First-principles data

Sc4SiAsS2 (P2/m), neutral As antisite on the S site (site 2 of 2), cell size N_atoms = 32 by HSE06 -> D(E) averaged from about 0.4 eV below to about 0.4 eV above E_F 0.188 states/eV per atom
Sr2Au3AgGa4 (C222), In atom occupying an Au lattice site (5-fold site), substitution level 1/9 by r2SCAN+SOC -> D(E) averaged from about 0.4 eV below to about 0.4 eV above E_F 0.409 states/eV per atom
Mn3Re3Cd2Ge4 (Cmmm) by r2SCAN -> D(E) averaged from about 0.4 eV below to about 0.4 eV above E_F 0.527 states/eV per atom, spin polarization near E_F -39.47 %, Hill shear modulus 64.76 GPa, VRH Young's modulus 167.6 GPa, maximum local spin moment 3.606 μ_B, Poisson's ratio (Hill) 0.294
Pt7Cu (Fm-3m), Mg atom occupying a Pt lattice site (next to 2 Cu and 10 Pt), substitution level 1/28 by r2SCAN -> D(E) averaged from about 0.4 eV below to about 0.4 eV above E_F 1.047 states/eV per atom